Q: What does PBEsol on HSE06 geometries give for the (Crᵢ + Ge_Si) complex in silicon (Si) (charge +1, spin 5/2, about C2v symmetry, nucleus: Si with 3 Si at 2.33 to 2.41 Å, 1 Ge at 2.46 Å and 1 Cr at 2.49 Å, 2.49 Å from the atom with the most spin, mean of 2 alike) (remark: the isotropic part lacks core polarization)?
A: The ²⁹Si a_iso is 4.36 MHz and the axial component b of the ²⁹Si hyperfine tensor (A∥ = a + 2b) is 1.10 MHz.